Calculated properties

DFT (PBE) gives Ba3SnTi2O9 (P4/mmm) (on the lattice of Pb3SnTi2O9) a theoretical smallest direct gap of 2.044 eV. r2SCAN meta-GGA predicts that In2Ga2AsSb3 (R3m) has a formation energy of -0.22 eV per atom. DFT (PBEsol) gives AuTlTe2 (I-4m2, No. 119) (-0.75% biaxial strain parallel to (001)) (remark: without LO-TO splitting) a highest zone-center phonon frequency of 139 cm⁻¹. HSE06@PBE predicts that Rb4PtPdC4 (P-3m1, No. 164) has a theoretical band gap of 2.27 eV. DFT-LDA gives In2Ga5As7 (R3m, No. 160) (+2% biaxial strain parallel to (0001)) an energy relative to the unstrained cell of 8.301 meV/atom and a mean in-plane stress, positive in tension of 2.695 GPa. DFT (PBEsol) predicts that Mg2Pt (P6222) has a volume of 18.6 Å³ per atom. DFT (PBE) gives IrNi3Si4 (Pmc21) a density of states within about 0.4 eV of the Fermi level of 0.299 states/eV per atom. SevenNet-l3i5 (machine-learned potential) gives NiPdSn8 (C222, No. 21) a lowest optical phonon at the zone centre (negative if imaginary) of 34.99 cm⁻¹. DFT (PBE) predicts that Ta2NbCN2 (Imm2, No. 44) has a longest distance from C to its first shell of neighbours of 2.196 Å. GW (G0W0@PBE) gives MoSeTe (P-6m2, No. 187) ((0001) plane strained biaxially by +2%, remaining dimensions unchanged) (remark: doubtful) a theoretical band gap of 0.64 eV. PET-OMat-S (machine-learned potential) gives ScGe2TaS6 (Fm-3m, No. 225) a formation energy of -0.36 eV per atom. DFT (PBE) predicts that a sheet of ordered InTe0.5Se0.25S0.25 (+0.75% uniaxial strain along the shortest lattice vector) (remark: doubtful) has an electron affinity of 4.33 eV. CHGNet 0.3.0 (machine-learned potential) gives Sc2In2Al3N7 (R3m, No. 160) (-1% biaxial strain parallel to (0001)) a volume of 10.5 Å³ per atom. PBE+D3(BJ) predicts that Li2AgAl3O6 (C2/m) (-0.8% biaxial strain in the (001) plane) (remark: doubtful) has a hole mass (harmonic mean over directions) of 3.657 m_e. DFT-LDA gives ordered PbZr0.5Hf0.5O3 (P4mm, No. 99) (P = 7.5 GPa) a theoretical band gap of 2.14 eV. PET-OMAD-S (machine-learned potential) gives WGeSi (C2/m, No. 12) (-1.2% biaxial strain parallel to (010)) a volume of 13.9 Å³ per atom. DFT (PBE) gives V10NiSnSb4 (I422, No. 97) a formation energy of -0.06 eV per atom. DFT (PBE) gives a sheet of PdV2S4Se2 a work function of 5.60 eV. SevenNet-0 (machine-learned potential) gives Cd2HgS3 (I-4m2, No. 119) a volume of 26.6 Å³ per atom. SevenNet-0 (machine-learned potential) predicts that NaLaRu2O6 (I-42m, No. 121) (-0.8% biaxial strain parallel to (001)) has a volume of 11.9 Å³ per atom. DFT (PBEsol) predicts that ordered Si0.5Ge2.5N4 (Pm, No. 6) (+0.8% biaxial strain parallel to (001)) has an energy relative to the unstrained cell of 1.472 meV/atom and a mean in-plane stress, positive in tension of 2.812 GPa. PET-OMat-S (machine-learned potential) gives TaWNb2P4 (Amm2, No. 38) a volume of 15.7 Å³ per atom. DFT (PBEsol) predicts that LuTaSe4 (P-4m2, No. 115) (remark: doubtful) has a density of states within about 0.2 eV of the Fermi level of 0.165 states/eV per atom. DFT (PBE) gives TiSi2O6 (C222) (-1.2% biaxial strain in the (100) plane) a hole mass (harmonic mean over directions) of 2.009 m_e. r2SCAN meta-GGA gives AlPb2TaO6 (Pmm2) a hole mass (harmonic mean over directions) of 0.531 m_e. r2SCAN meta-GGA gives KHfPBr2 (P-6m2, No. 187) a volume of 30.9 Å³ per atom. PET-OMat-S (machine-learned potential) gives Ca2Hg3Ge (R-3m, No. 166) (ε_[11-20] = +1%, uniaxial) a volume of 25.3 Å³ per atom. mBJ gives Sr2TiPbO6 (Amm2) (on the lattice of Ba2TiPbO6) a theoretical band gap of 1.35 eV. revTPSS gives Mg10TlIn (C2, No. 5) ((001) plane strained biaxially by -3.6%, remaining dimensions unchanged) a density of states within about 0.4 eV of the Fermi level of 0.373 states/eV per atom. DFT (PBEsol) predicts that WGeO4 (F-43m) (at 1.5 GPa) has a volume of 29.8 Å³ per atom. LAK gives Y2Sn2O5Se2 (I4/mmm, No. 139) (P = 4 GPa) a theoretical band gap of 1.06 eV. r2SCAN meta-GGA predicts that TiRu2Al (P4/mmm) (remark: doubtful: it includes the strain energy of another functional's geometry) has a formation energy of -0.82 eV per atom.